Q: What does r2SCAN+U give for Sr3NiO4 in Pnnm?
A: The computed least direct gap is 2.10 eV.

Q: What does r2SCANh give for FeZnO2 in No. 33?
A: The computed least direct gap is 0.24 eV, the density is 5.31 g/cm³ and the energy above competing phases is 92 meV/atom.

Task: estimate the r²SCAN result for Zn3CaS4 in No. 121.
Answer: computed least direct gap 2.76 eV

Q: What does HSE06 give for AuCo3O6 in No. 12?
A: The computed least direct gap is 2.41 eV and the density is 7.40 g/cm³.

Q: What does HSE06 give for MoNaSi2O6 in No. 2?
A: The computed least direct gap is 3.81 eV.

Q: What does r²SCAN give for CaMgRh2O5 in Pmc21?
A: The computed least direct gap is 1.39 eV.

Q: What does r2SCANh give for TaMgLu2O5N in No. 7?
A: The computed least direct gap is 4.93 eV, the computed band gap with spin-orbit coupling is 4.90 eV, the density is 9.30 g/cm³ and the energy above competing phases is 64 meV/atom.

Task: estimate the HSE06 result for MnAlOsO6 in P-421m.
Answer: computed least direct gap 1.51 eV

Task: estimate the HSE06 result for ZrK2Cl3F3 in No. 147.
Answer: computed least direct gap 6.08 eV and computed band gap with spin-orbit coupling 6.03 eV

Measurements on ZnGa2Se4 (I-4) find a band gap of 2.2 eV (defect chalcopyrite, 298 K, approximate).
Task: estimate the HSE06 result for defect chalcopyrite zinc selenogallate in No. 82.
Answer: computed least direct gap 2.57 eV

Task: estimate the HSE06 result for B6S in No. 166.
Answer: computed least direct gap 2.95 eV

Q: What does r²SCAN give for ScYSr3As4 in No. 11?
A: The computed least direct gap is 1.14 eV.